Simulation summary

We ran HISS on orthorhombic Al2ZrZn3Ir6 (Immm) and found that its mean atomic volume is 14 Å³ per atom.
When rhombohedral PdTaS2 (R-3m) is calculated with AM05, the mean atomic volume is 17 Å³ per atom.
We ran GGA-PBEsol on MgTiN2 (Pmmn) and found that its mean atomic volume is 12 Å³ per atom.
When MgCd3Te4 (P3m1) is calculated with r²SCAN+D3(BJ)-ATM, the mean atomic volume is 34 Å³ per atom.